Compound, Space group, Case, Functional, Result
Ni2Cu, P-3m1, (0001)-plane biaxial strain: +0.75%, revTPSS, electronic density of states near the Fermi level (within about 0.2 eV) 1.244 states/eV per atom; mean Fermi speed 2.669 10⁵ m/s; spin polarization near the Fermi level -69.22 %; largest atomic spin magnetic moment 0.494 μB; strain energy per atom 1.172 meV per atom; mean in-plane stress (negative in compression) 3.241 GPa
Zr4TiTaN6, Amm2, (100)-plane biaxial strain: -2%, DFT (PBEsol), volume 10.8 Å^3/atom